DFT results

DFT-r2SCAN predicts that CsOsIrP2 (space group I-4m2) has an electrons per atom (filled shells, P 3p) of 3.6 and a band centre from the Fermi level (filled shells, P 3p) of -4.40 eV.
DFT-r2SCAN gives Ni6TaHf (space group P-6m2, no. 187) an electrons per atom (filled shells, Hf 5d) of 3.3, a band centre from the Fermi level (filled shells, Hf 5d) of -3.44 eV, an electrons per atom (filled shells, Ta 5d) of 4.1, a band centre from the Fermi level (filled shells, Ta 5d) of -3.51 eV, an electrons per atom (filled shells, Ni 3d) of 8.8 and a band centre from the Fermi level (filled shells, Ni 3d) of -2.39 eV.
DFT-r2SCAN gives AuPtPdZr (space group I-4m2, no. 119) an electrons per atom (filled shells, Au 5d) of 9.6 and a band centre from the Fermi level (filled shells, Au 5d) of -5.25 eV.
DFT-r2SCAN gives AlFeCrHf (space group F-43m, no. 216) an electrons per atom (filled shells, Al 3p) of 2.5 and a band centre from the valence band top (filled shells, Al 3p) of -2.77 eV.
r2SCAN+rVV10 predicts that PtBaSb2 (space group Cmcm, no. 63) has an electrons per atom (filled shells, Ba 5p) of 6.0, a band centre from the Fermi level (filled shells, Ba 5p) of -13.82 eV, an electrons per atom (filled shells, Pt 5d) of 9.1, a band centre from the Fermi level (filled shells, Pt 5d) of -3.69 eV, an electrons per atom (filled shells, Sb 5s) of 1.7 and a band centre from the Fermi level (filled shells, Sb 5s) of -9.58 eV.
DFT-r2SCAN gives HfPd3In2 (space group Cmmm) an electrons per atom (filled shells, Hf 5d) of 2.8, a band centre from the Fermi level (filled shells, Hf 5d) of -3.21 eV, an electrons per atom (filled shells, Pd 4d) of 9.3, a band centre from the Fermi level (filled shells, Pd 4d) of -3.69 eV, an electrons per atom (filled shells, In 5s) of 1.1 and a band centre from the Fermi level (filled shells, In 5s) of -6.50 eV.
DFT-r2SCAN predicts that Ga3AcBaO7 (space group Cmm2, no. 35) has an electrons per atom (filled shells, Ba 5p) of 5.9, a band centre from the valence band top (filled shells, Ba 5p) of -9.84 eV, an electrons per atom (filled shells, Ga 4s) of 0.5, a band centre from the valence band top (filled shells, Ga 4s) of -4.88 eV, an electrons per atom (filled shells, Ga 4p) of 0.8 and a band centre from the valence band top (filled shells, Ga 4p) of -2.72 eV.
DFT-r2SCAN gives SnAg3Mg3 (space group P63/m, no. 176) an electrons per atom (filled shells, Ag 4d) of 9.9, a band centre from the Fermi level (filled shells, Ag 4d) of -5.21 eV, an electrons per atom (filled shells, Sn 5s) of 1.8, a band centre from the Fermi level (filled shells, Sn 5s) of -7.77 eV, an electrons per atom (filled shells, Sn 5p) of 4.0 and a band centre from the Fermi level (filled shells, Sn 5p) of -3.15 eV.
r2SCAN+rVV10 predicts that LaTlK2Br6 (space group R3, no. 146) has an electrons per atom (filled shells, K 3p) of 6.0, a band centre from the valence band top (filled shells, K 3p) of -12.17 eV, an electrons per atom (filled shells, Tl 6s) of 2.0, a band centre from the valence band top (filled shells, Tl 6s) of -3.18 eV, an electrons per atom (filled shells, Tl 6p) of 0.8 and an electrons per atom (filled shells, La 5d) of 1.6.
DFT-r2SCAN gives Cu4RhZr5 (space group P4/mmm, no. 123) an electrons per atom (filled shells, Zr 4d) of 3.2, a band centre from the Fermi level (filled shells, Zr 4d) of -2.18 eV, an electrons per atom (filled shells, Rh 4d) of 8.3, a band centre from the Fermi level (filled shells, Rh 4d) of -3.19 eV, an electrons per atom (filled shells, Cu 3d) of 9.6 and a band centre from the Fermi level (filled shells, Cu 3d) of -3.36 eV.
r2SCAN+U predicts that V3Sb(PO4)4 (space group Pm) has an electrons per atom (filled shells, V 3d) of 3.0, a band centre from the valence band top (filled shells, V 3d) of -2.46 eV, an electrons per atom (filled shells, Sb 5s) of 1.8, a band centre from the valence band top (filled shells, Sb 5s) of -6.43 eV, an electrons per atom (filled shells, Sb 5p) of 1.3 and a band centre from the valence band top (filled shells, Sb 5p) of -6.17 eV.
DFT-r2SCAN predicts that Lu3Al5O12 (space group Ia-3d) has an electrons per atom (filled shells, O 2p) of 5.1 and a band centre from the valence band top (filled shells, O 2p) of -2.21 eV.
r2SCAN+rVV10 gives CuCsO (space group Cmcm, no. 63) an electrons per atom (filled shells, Cs 5p) of 5.9, a band centre from the valence band top (filled shells, Cs 5p) of -9.31 eV, an electrons per atom (filled shells, Cu 3d) of 9.6, a band centre from the valence band top (filled shells, Cu 3d) of -2.41 eV, an electrons per atom (filled shells, O 2p) of 5.2 and a band centre from the valence band top (filled shells, O 2p) of -3.74 eV.
DFT-r2SCAN gives Zr2PaNa3Se6 (space group P-1, no. 2) an electrons per atom (filled shells, Pa 6d) of 2.6, an electrons per atom (filled shells, Pa 5f) of 1.8, a band centre from the Fermi level (filled shells, Pa 5f) of -1.27 eV, an electrons per atom (filled shells, Zr 4d) of 2.9, a band centre from the Fermi level (filled shells, Zr 4d) of -2.99 eV and an electrons per atom (filled shells, Se 4p) of 4.7.
r2SCAN+rVV10 gives ZrGeTe4 (space group Cmc21) an electrons per atom (filled shells, Zr 4d) of 3.0, a band centre from the valence band top (filled shells, Zr 4d) of -2.49 eV, an electrons per atom (filled shells, Ge 4s) of 1.6, a band centre from the valence band top (filled shells, Ge 4s) of -8.25 eV, an electrons per atom (filled shells, Ge 4p) of 2.4 and an electrons per atom (filled shells, Te 5s) of 1.8.
DFT-r2SCAN gives BiTaO4 (space group C2/c) an electrons per atom (filled shells, Bi 6s) of 1.8, a band centre from the valence band top (filled shells, Bi 6s) of -8.17 eV, an electrons per atom (filled shells, Bi 6p) of 1.1, a band centre from the valence band top (filled shells, Bi 6p) of -4.00 eV, an electrons per atom (filled shells, Ta 5d) of 2.3 and a band centre from the valence band top (filled shells, Ta 5d) of -4.03 eV.
DFT-r2SCAN gives sodium metathioantimonite (space group C2/m, no. 12) an electrons per atom (filled shells, Sb 5s) of 1.8, a band centre from the valence band top (filled shells, Sb 5s) of -8.45 eV, an electrons per atom (filled shells, Sb 5p) of 2.4, an electrons per atom (filled shells, S 3p) of 4.8 and a band centre from the valence band top (filled shells, S 3p) of -2.61 eV.
DFT-r2SCAN gives Ag6ZnIn3 (space group P21/m) an electrons per atom (filled shells, In 5p) of 2.5 and a band centre from the Fermi level (filled shells, In 5p) of -3.45 eV.
DFT-r2SCAN predicts that PdPt7Si2 (space group I4/mmm) has an electrons per atom (filled shells, Pd 4d) of 9.2, a band centre from the Fermi level (filled shells, Pd 4d) of -2.57 eV, an electrons per atom (filled shells, Pt 5d) of 9.0, a band centre from the Fermi level (filled shells, Pt 5d) of -3.60 eV, an electrons per atom (filled shells, Si 3p) of 2.7 and a band centre from the Fermi level (filled shells, Si 3p) of -5.65 eV.
DFT-r2SCAN predicts that Pd2PtCu4 (space group Immm) has an electrons per atom (filled shells, Pd 4d) of 9.4, a band centre from the Fermi level (filled shells, Pd 4d) of -2.68 eV, an electrons per atom (filled shells, Pt 5d) of 9.2, a band centre from the Fermi level (filled shells, Pt 5d) of -3.10 eV, an electrons per atom (filled shells, Cu 3d) of 9.8 and a band centre from the Fermi level (filled shells, Cu 3d) of -2.35 eV.
r2SCAN+rVV10 predicts that IrPtTe4 (space group P2/m, no. 10) has an electrons per atom (filled shells, Te 5p) of 4.1 and a band centre from the Fermi level (filled shells, Te 5p) of -3.52 eV.
r2SCAN+rVV10 predicts that IrTl3Cl6 (space group P21/c, no. 14) has an electrons per atom (filled shells, Tl 6s) of 1.9, a band centre from the valence band top (filled shells, Tl 6s) of -3.97 eV, an electrons per atom (filled shells, Tl 6p) of 0.8, an electrons per atom (filled shells, Ir 5d) of 7.4, a band centre from the valence band top (filled shells, Ir 5d) of -2.30 eV and an electrons per atom (filled shells, Cl 3p) of 5.4.
r2SCAN+rVV10 gives ZrLaSb3 (space group Pbcm, no. 57) an electrons per atom (filled shells, La 5d) of 2.2, an electrons per atom (filled shells, La 4f) of 0.2, a band centre from the Fermi level (filled shells, La 4f) of -1.63 eV, an electrons per atom (filled shells, Zr 4d) of 3.1, a band centre from the Fermi level (filled shells, Zr 4d) of -2.03 eV and an electrons per atom (filled shells, Sb 5s) of 1.6.
r2SCAN+rVV10 predicts that Cr2Rb2GeSe6 (space group C2/m, no. 12) has an electrons per atom (filled shells, Rb 4p) of 6.0, a band centre from the valence band top (filled shells, Rb 4p) of -11.40 eV, an electrons per atom (filled shells, Cr 3d) of 4.7, a band centre from the valence band top (filled shells, Cr 3d) of -1.89 eV, an electrons per atom (filled shells, Ge 4s) of 1.4 and a band centre from the valence band top (filled shells, Ge 4s) of -8.80 eV.
DFT-r2SCAN gives CaIrIn5 (space group P4/mmm) an electrons per atom (filled shells, Ir 5d) of 8.2, a band centre from the Fermi level (filled shells, Ir 5d) of -2.57 eV, an electrons per atom (filled shells, In 5s) of 1.2, a band centre from the Fermi level (filled shells, In 5s) of -5.62 eV, an electrons per atom (filled shells, In 5p) of 2.1 and a band centre from the Fermi level (filled shells, In 5p) of -3.18 eV.
DFT-r2SCAN gives La10Si8N3 (space group P-62m, no. 189) an electrons per atom (filled shells, La 5d) of 1.8, a band centre from the Fermi level (filled shells, La 5d) of -2.49 eV, an electrons per atom (filled shells, La 4f) of 0.2, a band centre from the Fermi level (filled shells, La 4f) of -1.93 eV, an electrons per atom (filled shells, Si 3p) of 2.9 and a band centre from the Fermi level (filled shells, Si 3p) of -2.42 eV.
DFT-r2SCAN predicts that Ga3Pd2Y3Ge (space group P-62m, no. 189) has an electrons per atom (filled shells, Ga 4p) of 2.2, a band centre from the Fermi level (filled shells, Ga 4p) of -2.89 eV, an electrons per atom (filled shells, Ge 4s) of 1.3, a band centre from the Fermi level (filled shells, Ge 4s) of -8.96 eV, an electrons per atom (filled shells, Ge 4p) of 2.7 and a band centre from the Fermi level (filled shells, Ge 4p) of -3.77 eV.
r2SCAN+rVV10 gives elemental chlorine (space group Cmce, no. 64) an electrons per atom (filled shells, Cl 3p) of 4.9 and a band centre from the valence band top (filled shells, Cl 3p) of -2.50 eV.
DFT-r2SCAN predicts that AlNi8Gd3 (space group P63/mmc, no. 194) has an electrons per atom (filled shells, Al 3p) of 2.3 and a band centre from the Fermi level (filled shells, Al 3p) of -3.02 eV.
DFT-r2SCAN gives RuNbSi (space group Pnma, no. 62) an electrons per atom (filled shells, Nb 4d) of 4.2, a band centre from the Fermi level (filled shells, Nb 4d) of -2.59 eV, an electrons per atom (filled shells, Ru 4d) of 7.4, a band centre from the Fermi level (filled shells, Ru 4d) of -2.87 eV, an electrons per atom (filled shells, Si 3p) of 2.8 and a band centre from the Fermi level (filled shells, Si 3p) of -3.90 eV.
DFT-r2SCAN predicts that Pd5HfSc2 (space group Pbam, no. 55) has an electrons per atom (filled shells, Sc 3d) of 1.7, a band centre from the Fermi level (filled shells, Sc 3d) of -2.76 eV, an electrons per atom (filled shells, Hf 5d) of 2.8, a band centre from the Fermi level (filled shells, Hf 5d) of -3.02 eV, an electrons per atom (filled shells, Pd 4d) of 9.3 and a band centre from the Fermi level (filled shells, Pd 4d) of -3.61 eV.
DFT-r2SCAN predicts that Pb3HgGd2 (space group Cmmm, no. 65) has an electrons per atom (filled shells, Gd 5d) of 2.3, a band centre from the Fermi level (filled shells, Gd 5d) of -2.09 eV, an electrons per atom (filled shells, Gd 4f) of 7.0, a band centre from the Fermi level (filled shells, Gd 4f) of -5.81 eV, an electrons per atom (filled shells, Hg 5d) of 9.9 and a band centre from the Fermi level (filled shells, Hg 5d) of -7.49 eV.